{"compound": "USn3", "space_group": "P4/mmm", "system": "+4.5% biaxial strain in the (110) plane, other dimensions held", "method": "hybrid DFT (HSE06)", "calculated band-gap energy [eV]": 0.0, "measured": "unstrained USn3 (Pm-3m): band gap = 0 eV (a metal, no gap)"}
{"compound": "KYZnCl6", "space_group": "P312", "method": "DFT-PBEsol", "remark": "doubtful", "harmonic average of the effective mass of holes over crystal directions [m_0]": 2.735}